Simulation summary

At the B3LYP-D4/C-PCM level, the first intermediate in the aqueous oxidation of the Si-H bond of Si(SiH3)(CH3)(OH)-H (a cluster model of silicon with carbon) by peracetic acid (3 further explicit waters, etchant at 1 mol/L, multistep oxidation; at this point: adduct) shows a Si–H(leaving group) distance of 1.491 Å.

At the ωB97X-D3(BJ) level, the transition structure for the gas-phase insertion reaction between SiHCl$_3$ and GeH$_2$ to give GeH$_3$SiCl$_3$ (on the singlet potential energy surface) shows an interatomic distance R(Si-H) of the cleaving bond of 1.65 Å, a MBO(Si–H) for the breaking bond of 0.51, a r_Si–Ge (forming bond) of 2.43 Å, a Si–Ge Mayer bond order (forming bond) of 0.77, a r_Ge–H (forming bond) of 1.78 Å and a Ge–H Mayer bond order (forming bond) of 0.43.

According to B3LYP-D4/C-PCM, the second transition state in the aqueous cleavage of the Si-H bond of SiH-H on an edge of a ten-atom cage cut from silicon and capped with H, as on a (100) face (a cluster model of silicon) by water (helped by NH3) (3 further explicit waters, etchant at 1 mol/L, associative path; at this point: Si-H breaks and H transfer) has a Si–H(leaving group) distance of 1.944 Å and a magnitude of the imaginary vibrational frequency of 1096 cm⁻¹.

According to B3LYP-D4/C-PCM, the first transition state in the aqueous oxidation of the Si-H bond of Si-H on the dimer of a nine-atom cage cut from Si(100) and capped with H (a cluster model of silicon) by H2O2 with NH3 (3 further explicit waters, etchant at 1 mol/L, its parts already together, multistep oxidation; at this point: Si-O forms) has a Si–H(leaving group) distance of 1.490 Å, a magnitude of the imaginary vibrational frequency of 64 cm⁻¹, a length of the partially formed Si-O bond of 2.279 Å and a ∠(incoming group···central atom–leaving group) of 73 deg.